rhombohedral AlFe4VSi2 [R-3m, no. 166], -1.5% biaxial strain in the (10-10) plane by DFT (PBEsol) => average volume per atom 10.4 Å3/atom
tetragonal AlCuRh2 [P4/mmm, no. 123] by SevenNet-l3i5 (machine-learned potential) => average volume per atom 13.4 Å3/atom
trigonal GaCsAsH [P3m1, no. 156] by r2SCAN meta-GGA => average volume per atom 24.6 Å3/atom
Ag3Ga [P-6m2] by GAM => average volume per atom 18.5 Å3/atom
Ti2VSi3 [Amm2] by r2SCAN meta-GGA => average volume per atom 13.9 Å3/atom
La3NOSe2 [C2/m] by DFT (PBEsol) => average volume per atom 23.0 Å3/atom
monoclinic GaInSe2I2 [Cm, no. 8] by r²SCAN+D3(BJ) => average volume per atom 33.5 Å3/atom
GaAlN2 [R-3m], at 12 GPa by r²SCAN-L => average volume per atom 8.5 Å3/atom